First-principles data

1. the reaction SiH3N(CH3)2* → N(CH3)2* + SiH3* on Si-terminated tetragonal WSi2(112): harmonic transition-state theory on RPBE//rev-vdW-DF2 lg(k_fwd/s⁻¹) at 200 °C 6.1, lg(k_fwd/s⁻¹) at 300 °C 7.2, lg(k_fwd/s⁻¹) at 400 °C 8.0, log10 of the reverse rate coefficient in s⁻¹ per surface site at 300 °C, for unit coverages of the reacting species -3.9, log10 of the reactive sticking coefficient at 300 °C -9.5
2. surface reaction CH3CH_ads → CH3_ads + CH_ads at the Co/Si-terminated (100) surface of CoSi: harmonic transition-state theory on rev-vdW-DF2 (remark: this method missed its lab check on barriers) lg(k_fwd/s⁻¹) at 200 °C 1.5, lg(k_fwd/s⁻¹) at 300 °C 3.6, lg(k_fwd/s⁻¹) at 400 °C 5.1, log10 of the reverse rate coefficient in s⁻¹ per surface site at 300 °C, for unit coverages of the reacting species 4.1
3. Ru(CO)4_ads → Ru(CO)3_ads + CO_ads step on the Ru/Si-terminated surface of CsCl-type RuSi(110): harmonic transition-state theory on RPBE//rev-vdW-DF2 (remark: an earlier saddle may be higher; it probably has a faster way to split; no saddle was found on the path) lg(k_fwd/s⁻¹) at 200 °C 10.2, lg(k_fwd/s⁻¹) at 300 °C 10.8, lg(k_fwd/s⁻¹) at 400 °C 11.2, log10 of the reverse rate coefficient in s⁻¹ per surface site at 300 °C, for unit coverages of the reacting species 7.1, log10 of the reactive sticking coefficient at 300 °C 0.0
4. the reaction HCl* + O* → OH* + Cl* on Al-terminated Al3Ta(110): harmonic transition-state theory on r2SCAN+rVV10//rev-vdW-DF2 (remark: the same calculation in rev-vdW-DF2 missed its lab check on barriers; no saddle, as the path falls straight to the products) log10 of the forward rate constant in s⁻¹ at 200 °C, per site at unit coverages 13.0, log10 of the forward rate constant in s⁻¹ at 300 °C, per site at unit coverages 13.0, log10 of the forward rate constant in s⁻¹ at 400 °C, per site at unit coverages 12.8, log10 of the reverse rate coefficient in s⁻¹ per surface site at 300 °C, for unit coverages of the reacting species 3.4
5. reaction Ru(dmbd)(CO)2* → Ru(CO)2* + dmbd* on Ru(10-15), dmbd: 2,3-dimethylbutadiene: harmonic transition-state theory on rev-vdW-DF2 (remark: this method missed its lab check on barriers; a bond is so stretched that an adsorbate may be little more than its pieces) lg(k_fwd/s⁻¹) at 200 °C 7.6, lg(k_fwd/s⁻¹) at 300 °C 8.5, lg(k_fwd/s⁻¹) at 400 °C 9.0
6. CH3C(C)O* → CH3CO* + C* on Rh(111): harmonic transition-state theory on RPBE//rev-vdW-DF2 lg(k_fwd/s⁻¹) at 200 °C 6.3, lg(k_fwd/s⁻¹) at 300 °C 7.5, lg(k_fwd/s⁻¹) at 400 °C 8.3, log10 of the reverse rate coefficient in s⁻¹ per surface site at 300 °C, for unit coverages of the reacting species 5.7
7. splitting of surface-bound BH into boron and hydrogen adatoms on the (211) face of iridium precovered with 14.6 fluorine atoms per square nanometer, simulation cell of 1.09 nm² in the surface plane: harmonic transition-state theory on optB88-vdW//rev-vdW-DF2 (remark: the same calculation in rev-vdW-DF2 missed its lab check on clean surfaces' barriers; the layer rearranges into a higher form than its reference, and a lower one may exist; the layer has a lower arrangement that the search missed; the layer rearranges into a lower form than its reference) lg(k_fwd/s⁻¹) at 200 °C 0.9, lg(k_fwd/s⁻¹) at 300 °C 3.0, lg(k_fwd/s⁻¹) at 400 °C 4.5
8. dissociation of adsorbed BH2Cl into adsorbed BH2 and Cl on Ni(111): harmonic transition-state theory on r2SCAN+rVV10//rev-vdW-DF2 (remark: the same calculation in rev-vdW-DF2 missed its lab check on barriers) lg(k_fwd/s⁻¹) at 200 °C 10.1, lg(k_fwd/s⁻¹) at 300 °C 10.6, lg(k_fwd/s⁻¹) at 400 °C 11.0, log10 of the reverse rate coefficient in s⁻¹ per surface site at 300 °C, for unit coverages of the reacting species 7.1, log10 of the reactive sticking coefficient at 300 °C 0.0